Crystal	Space group	Case	Theory	Remark	Result
a-GaZnO (Ga:Zn = 2:1)	-	O atom (bonded to 3 Ga; 3.93 Å from the defect) at an O vacancy (charge 0; the missing O was bonded to 2 Ga and 1 Zn; nearest metals Ga at 1.4 Å, Ga at 1.7 Å, Zn at 2.1 Å, Ga at 3.5 Å and Ga at 3.8 Å)	r²SCAN	not checked against measurements; a learned potential made the glass; with the core hole its sign may differ	initial-state O 1s binding-energy shift (relative to its element's mean in the defect-free film) 0.32 eV; initial-state O 1s binding-energy shift (relative to the same atom without the defect) -0.06 eV
TaN	P-6m2	P migration by the interstitial mechanism, at rest P takes a site of N and pushes that atom out, in the fastest direction, within the (001) plane, under 1 bar each of PH3 and H2, as if the solution stayed dilute and no compound formed	r2SCAN + harmonic transition-state theory	not checked against measurements; the small cell strains the interstitial, raising its energy; the small cell strains the saddle, raising its energy; a lower path may have been missed	log10 of the permeability in atoms/(m s) (100 °C) -126.4; log10 of the permeability in atoms/(m s) (400 °C) -59.7; log10 of the permeability in atoms/(m s) (800 °C) -28.7
hydroxylated m-HfO2(-111) (2.3 terminal OH nm⁻², 2.3 bridging OH nm⁻²)	-	reaction O-H* + V(NMe2)4 → O-V(NMe2)3* + HNMe2 (first ligand exchange), 1.31 nm² surface cell	transition-state theory on ωB97M-V//r2SCAN+rVV10	r2SCAN+rVV10 missed its lab check on barriers; a lower path may exist	log10 of the rate constant of crossing the barrier in s⁻¹ (from the adsorbed state, 100 °C) 8.6; log10 of the rate constant of crossing the barrier in s⁻¹ (from the adsorbed state, 200 °C) 9.4; log10 of the rate constant of crossing the barrier in s⁻¹ (from the adsorbed state, 300 °C) 10.0; log10 of the rate constant of crossing the barrier in s⁻¹ (from the adsorbed state, 400 °C) 10.4
hydroxylated cubic bixbyite In2O3(111) (3.4 bridging OH/nm²)	-	O atom (in C2F3O2; bonded to C, and to In of the surface; one of 2 alike) of the adsorbed product of the step OH* + CF3COOH → O2CCF3* + H2O, surface concentration Γ = 0.56 nm⁻²	r2SCAN on r2SCAN+rVV10 geometries	the product may have lower forms	Bader charge of O (ground state) -1.22 e; Bader charge of O (with the core hole, counting its charge) -0.70 e; adsorbate's gain of Bader electrons with the core hole (which overstates the charge transfer) 0.19; range of the initial-state O 1s shifts over the like atoms (highest less lowest) 0.17 eV
VSi2	P6222	N trapped at a vacancy of V	r2SCAN+rVV10 on rescaled r2SCAN geometries	not checked against measurements	log10 of the vacancies per host atom needed to trap half of the N (100 °C) -11.7; log10 of the vacancies per host atom needed to trap half of the N (400 °C) -7.0; log10 of the vacancies per host atom needed to trap half of the N (800 °C) -4.8
nitrogen-containing SiO2 on the ±(0001) surfaces of 4H-SiC	-	O atom (bonded to 2 Si at 1.59 to 1.61 Å with an angle of 138°; 4.2 Å from the defect's centre; 3.0 Å into the amorphous SiO2 from the interface at the Si face (0001) of 4H-SiC) at interstitial H (charge +1; 1.4 Å into the amorphous SiO2 from the interface at the Si face (0001) of 4H-SiC) in a stack	HSE06	one small model of the interface	intrinsic-atomic-orbital (IAO) charge of O (ground state) -0.92 e
bare Cu2O(111)	-	reaction Cu* + HCl(g) + TMEDA(g) → Cu vacancy holding 1 H + CuCl(TMEDA)(g) (TMEDA = tetramethylethylenediamine) at a top Cu atom (originally bonded to 1 O), 1.24 nm² cell	r2SCAN+rVV10	not checked against measurements; its electronic state is in doubt	overall reaction energy per atom removed -0.71 eV
quartz (SiO2)	P3221	nearest-neighbor Ge(Si)–F(i) pair, lowest formation energy configuration for each q	DD-r2SCAN	not checked against measurements	relaxation volume (charge 0) 16.8 Å³
polar orthorhombic (Pca21) ZrO2 with Er on 6.25% of the cation sites and compensating vacancies on 1.56% of the O sites	-	clamped to the polar phase's (111) plane at 0% biaxial strain, in its own lowest orientation, one quasi-random Zr30Er2O63 cell	r2SCAN+rVV10	not checked against measurements	shortest edge of the pseudocubic cell 5.076 Å; middle edge of the pseudocubic cell 5.116 Å; longest edge of the pseudocubic cell 5.274 Å
rutile SnO2	P42/mnm, #136	rhenium incorporated on the tin sublattice, charge +2, spin 1/2, about D2h symmetry, nucleus: Sn with 6 O at 2.04 to 2.17 Å, 3.76 Å from the atom with the most spin, mean of 4 alike	HSE06	-	net spin on the atom (in its Voronoi cell) 0.003 electrons; net s spin on the atom (in its PAW sphere) 0.002 electrons; net p spin on the atom (in its PAW sphere) 0.002 electrons; net d spin on the atom (in its PAW sphere) 0.001 electrons
La/Nb-codoped HfO2 in the antipolar Pbca phase, 6.25 cation% La and 6.25 cation% Nb	-	in-plane cell vectors of the polar phase's (001) plane scaled by 0% biaxial strain, own orientation of lowest energy, one special quasi-random Hf28La2Nb2O64 cell	r2SCAN+rVV10	-	effective coordination number of O 3.3; mean bond length of O 2.133 Å
gaseous AgCl	-	name: silver monochloride	G0W0@ωB97X-D3(BJ)//ωB97X-D3(BJ)	not checked against measurements	binding energy of occupied level 1 (counted from the highest, with levels of like energy grouped) 10.0 eV; binding energy of occupied level 2 (counted from the highest, with levels of like energy grouped) 10.4 eV; binding energy of occupied level 3 (counted from the highest, with levels of like energy grouped) 13.5 eV; binding energy of occupied level 4 (counted from the highest, with levels of like energy grouped) 13.9 eV; binding energy of occupied level 5 (counted from the highest, with levels of like energy grouped) 22.9 eV
initially adsorbate-free monoclinic ZrO2(001) (restructured, HBr uptake of 2.8 molecules nm⁻²)	-	1.07 nm² surface cell	r2SCAN+rVV10	a rebuilt layer, which a real surface needn't reach	highest occupied level of the slab's upper half (relative to vacuum) -7.35 eV; lowest unoccupied level of the slab's upper half (relative to vacuum) -3.56 eV
Si–N bond cleavage by aqueous OH⁻ in the silicon nitride cluster model SiF3-N(SiH3)2	-	explicit solvation by 4 further H2O, 1 mol dm⁻³ etchant, by an associative mechanism	ωB97M-V/C-PCM//B3LYP-D4	this method missed its lab check; the change with temperature is unreliable; ωB97M-V's Si-N barriers are far below those from measured etch rates	log10 of the Eyring rate per bond in s⁻¹ (80 °C, 1 mol/L of etchant) 0.6
surface reaction RhCl(PF3)2(ads) + Al(ads) → Rh(PF3)2(ads) + AlCl(ads) on Rh(211) bearing 5.6 preadsorbed Al per nm²	-	surface cell area 1.78 nm²	RPBE//rev-vdW-DF2	the clean surface was searched harder than the layer; the clean surface's cell may differ in width; the clean surface's value is doubtful	energy of the transition state less that on the clean surface, both relative to the gas -0.01 eV
elementary step Si3H8* → SiH3SiHSiH3* + H* on CoSi(100) (Co/Si termination) precovered with 1.9 ethylcyclopentadienyl (EtCp) per nm²	-	surface cell area 1.56 nm²	harmonic transition-state theory on RPBE//rev-vdW-DF2	it may split as it lands; the barrier may be too high, as the path starts above the reactants' lowest state	log10 of the forward rate constant in s⁻¹ (200 °C) 7.6; log10 of the forward rate constant in s⁻¹ (300 °C) 8.7; log10 of the forward rate constant in s⁻¹ (400 °C) 9.4
a-InZnO (In:Zn = 2:1)	-	In atom (bonded to 5 O; to 6 O without the defect; 2.40 Å from the defect) at an O vacancy (charge +2; the missing O was bonded to 3 In and 1 Zn; nearest metals Zn at 2.0 Å, In at 2.4 Å, In at 2.5 Å, In at 2.6 Å and In at 3.3 Å)	r²SCAN	not checked against measurements; a learned potential made the glass; without the cell's charged background, about 0.2 eV higher per unit of positive charge; with the core hole its sign may differ	initial-state In 1s binding-energy shift (relative to its element's mean in the defect-free film) 0.09 eV; initial-state In 1s binding-energy shift (relative to the same atom without the defect) 0.49 eV
one Ru adatom at the triangular-microfaceted B step of the Pd(111) surface	-	-	transition-state theory on r2SCAN+rVV10 with PBEsol's prefactor	this method missed its lab check on barriers; the adatom is metastable, as it's lower once it enters or rearranges the surface; the slab's magnetism may be an artefact	rate per path of hopping on the terrace (25 °C) 4.4e+10 s⁻¹; rate per path of hopping on the terrace (100 °C) 9.9e+10 s⁻¹
pristine rutile TiO2(110)	-	O atom (in ClMoO2; bonded to Mo, and to Ti of the surface) of reacted MoO2Cl2 (split into ClMoO2 (on O and Ti) and Cl (on Ti)), surface concentration Γ = 0.87 nm⁻²	HSE06 ΔSCF on r2SCAN+rVV10 geometries	its lab check passed, but had no case like this; other products may be lower	core-level O 1s binding energy (from the vacuum level of the adsorbate-free surface, calibrated to one measured line) 537.05 eV; core-level O 1s binding-energy shift (relative to the substrate's own line) 0.91 eV
subsurface interstitial H under the Ru(10-11) surface	-	1.5 H atoms/nm², most stable site 2.15 to 4.3 Å deep	rev-vdW-DF2	-	absorption energy (H taken from gaseous ½ H2, negative if exothermic) 0.34 eV
h-BN	P63/mmc	nearest-neighbor C(B)–V(B) pair, at the measured lattice, charge 0, spin 1, about Cs symmetry, nucleus: B with 3 N at 1.40 to 1.46 Å, 1.4 Å from the atom with the most spin	HSE06	not fully relaxed; in a test radical the isotropic part was over 25% off the all-electron value	principal ¹¹B hyperfine value (smallest in size) 2.50 MHz; principal ¹¹B hyperfine value (middle in size) -6.53 MHz; principal ¹¹B hyperfine value (largest in size) -9.11 MHz; core-polarization part of the isotropic ¹¹B hyperfine coupling 0.65 MHz
HfZrO4	Pc	nearest-neighbor La(Zr)–Y(Hf) pair, polar orthorhombic phase, Hf and Zr in alternate (001) planes, charge -1, spin 1/2, about C1 symmetry, nucleus: Y with 7 O at 2.19 to 2.31 Å, part of the defect, 4.5 Å from the atom with the most spin	HSE06	this charge is never the stable one; the isotropic part lacks core polarization	isotropic ⁸⁹Y hyperfine coupling a -0.03 MHz; axial ⁸⁹Y hyperfine coupling b (A∥ = a + 2b) -0.03 MHz
N2H4* → 2 NH2* reaction on the (111) facet of Ir carrying 1.2 EtCp ligands per nm²	-	surface cell area 1.61 nm²	harmonic transition-state theory on rev-vdW-DF2	this method missed its lab check on clean surfaces' barriers; any barrier to entering the layer is left out	log10 of the reaction probability per collision from the gas (300 °C, if the layer doesn't block it) 0.0
GaAs (110) (bare starting surface, added chlorine coverage 1.5 nm⁻²)	-	recoil ejection of Cl from the surface, outward normal impulse on an outermost chlorine atom bound to 1 surface gallium atom, 1.35 nm² simulation cell at 0 K	r2SCAN molecular dynamics	not checked against measurements; from the kinematics of one elastic head-on hit from behind, so not a sputtering threshold	minimum He ion energy to give the threshold recoil 12.2 eV; minimum Ne ion energy to give the threshold recoil 4.80 eV; minimum Ar ion energy to give the threshold recoil 4.45 eV; minimum Kr ion energy to give the threshold recoil 5.31 eV; minimum Xe ion energy to give the threshold recoil 6.63 eV; minimum electron energy to give the threshold recoil 67.2 keV